DFT results

r2SCAN predicts that Sn3Mn4Y2Si [Amm2] (remark: not the ground state) has a formation energy of -0.4 eV per atom.

LDA predicts that rhombohedral Ag3 Ni2 [#166] (remark: doubtful) has a net magnetic moment of 0.1 μB per atom.

r2SCAN predicts that Ag6N2O6SeS [R3] has a volume of 15 Å³ per atom.

PBEsol predicts that tetragonal Au2 Ti1 Zn1 [#139] (in the TiPd$_2$Zn lattice) has a density of states within about 0.2 eV of the Fermi level of 0.689 states/eV per atom, a mean Fermi velocity of 3.308 10⁵ m/s, a Drude plasma energy (mean over directions) of 4.046 eV, a Drude plasma energy (in the basal plane) of 4.244 eV, a Drude plasma energy (along c) of 3.617 eV and a resistivity times mean free path, ρλ (mean over directions) of 12.10 10⁻¹⁶ Ω m².

r2SCAN predicts that GaNbO4 [I-4] has a density of 2.516 g/cm³, a mean distance to the nearest neighbour of 1.820 Å, a lattice constant a of 5.957 Å, a lattice constant c of 8.430 Å and a shortest distance from Ga to another atom of 1.817 Å.

rMS-RPBEl gives tetragonal Ru1 Ta2 [#139] a formation energy of -0.3 eV per atom.

PBEsol gives monoclinic Cd2 O1 S1 [#8] a formation energy of -0.8 eV per atom.

r2SCAN-L predicts that orthorhombic Cu2 S3 Si1 [#36] (+2.25% (010) biaxial strain, out-of-plane dimension fixed) has a calculated band gap of 1.2 eV. Experimentally, unstrained Cu2 S3 Si1 (phase not stated) has a band gap of 2.56 eV.

PBEsol predicts that Li2AuCu3 [P4/mmm] (remark: without LO-TO splitting) has a highest zone-center phonon frequency of 445 cm⁻¹.

r2SCAN+rVV10 gives cubic Ag4 Bi1 Cu4 Sb3 [#215] (remark: doubtful: it includes the strain energy of another functional's geometry) an energy of mixing from AgCuSb and AgCuBi in the F-43m structure of 0.415 meV/atom.

r2SCAN gives orthorhombic ordered Sc$_{0.25}$In$_{0.5}$Al$_{0.25}$N [#65] a mean electron effective mass of 0.18 electron masses.

optB88-vdW gives tetragonal Ag1 Si3 Sr1 [#107] (in the SrAgGe$_3$ lattice) a density of states within about 0.2 eV of the Fermi level of 0.277 states/eV per atom.